- Y_Hf point defect close to the interface of amorphous HfO₂ on amorphous InGaZn₄O₇, 5-coordinated site (all O) in amorphous HfO₂, 0.7 Å away from interface 1: TASK (remark: one site in one model; a metastable level in HSE06; involves a charge at which the stack's own anions bond to each other; the same calculation in HSE06 missed its lab check) trap energy ET − EV for the +1/0 transition, with respect to the a-InGaZn₄O₇ valence band 0.64 eV